Calculated properties

At the r²SCAN level, a (110) slab of lithium barium ruthenium oxide (LiBa2RuO6) [Fm-3m] (slab thickness = 8.5 Å) shows a magnetic moment per atom of 0.10 μ_B/atom.